DFT results

Calculations on ErFeO3 orthoferrite with HSE yield a clamped-ion dielectric permittivity ε(∞) of 4.95.
With r²SCAN with independent particles and HSE06's gap, we obtain for chalcopyrite copper gallium diselenide (single point on the r2SCAN geometry) a clamped-ion dielectric permittivity ε(∞) of 8.16. As measured, CuGaSe2 (I-42d) has an electronic permittivity of 7.3 (298 K, from refractive index squared).